Computed values

La2CoAg (space group P4/mmm) by PET-OMat-S (machine-learned potential) => formation enthalpy -0.14 eV per atom
ordered W0.5Mo0.5S3 (space group P3m1) by mBEEF (remark: doubtful: it includes the strain energy of another functional's geometry) => formation enthalpy 0.00 eV per atom
Sr3Ga3Ge2TaO14 (space group P321) by MACE-MPA-0 (machine-learned potential) => formation enthalpy -2.53 eV per atom
MnCo (space group R-3m) by WC (remark: not the ground state; doubtful: it includes the strain energy of another functional's geometry) => formation enthalpy 0.06 eV per atom
CaNiO2 (space group P4/mmm) by GGA-PBEsol => formation enthalpy -1.94 eV per atom
Pb2SnHg2Se5 (space group I4mm) by HSE (remark: doubtful: it includes the strain energy of another functional's geometry) => formation enthalpy -0.34 eV per atom
Sn3S2Te (space group Immm) by TPSS (remark: doubtful: it includes the strain energy of another functional's geometry) => formation enthalpy -0.37 eV per atom
Fe5Ge (space group P-3m1), ferromagnetic configuration by r²SCAN (remark: doubtful) => formation enthalpy -0.05 eV per atom
HfAuGa (space group P-62m) by HSE => formation enthalpy -0.46 eV per atom
Ga3SbSTe5 (space group R3m) by r²SCAN+D3(BJ) => formation enthalpy -0.22 eV per atom
Zr2Ag (space group I4/mmm) by SCAN (remark: doubtful: it includes the strain energy of another functional's geometry) => formation enthalpy -0.15 eV per atom
CuNbSe3 (space group R-3) by r²SCAN => formation enthalpy -0.58 eV per atom